Crystal, Symmetry, System, Theory, Remark, Result
tungsten disilicide, "I4/mmm, No. 139", "freestanding 1.14 nm thick membrane with (110) surface orientation, made, 5 layers of atoms, upper face decorated with ordered oxygen adatoms (5.6 nm⁻²), J ∥ [11̄0], T = 300 K", RPBE on rescaled r²SCAN geometries, not checked against measurements, ballistic conductance per width (Fermi level shifted by -0.2 eV) 5.81 G₀/nm; ballistic conductance per width (Fermi level shifted by -0.1 eV) 5.89 G₀/nm; ballistic conductance per width (Fermi level shifted by +0.1 eV) 5.15 G₀/nm; ballistic conductance per width (Fermi level shifted by +0.2 eV) 4.96 G₀/nm
amorphous SiO2 on amorphous InGaZnO4 (model 2), -, In atom (bonded to 4 O at 2.07 to 2.25 Å and 1 N at 2.09 Å; bonded to the added N; 1.6 Å into the amorphous InGaZnO4 from the interface) at an O vacancy with 2 N in place of 2 O beside it (charge 0; 1.3 Å into the amorphous InGaZnO4 from the interface) in a stack, HSE06, one small model of the interface; includes a wider rearrangement of the stack; atoms move off their sites, intrinsic-atomic-orbital (IAO) charge of In (ground state) 1.16 e
polar o-ZrO₂ with 6.25% of the cations replaced by Ga and 1.56% of the O sites left vacant as compensation, -, "+1% biaxially strained (111) film, disorder represented by a single Zr₃₀Ga₂O₆₃ SQS, concerted polarization flip, polar and spacer layers exchanging roles", HSE06 on r²SCAN+rVV10 geometries, not checked against measurements, switching barrier 27.2 meV per formula unit
an extra Co atom in amorphous Al3O3N, -, "charge +1, mean over cells", PBEsol on r²SCAN geometries, not checked against measurements; a learned potential made the glass; a lower path may be missing, barrier to migrate 10 Å from its lowest site 2.08 eV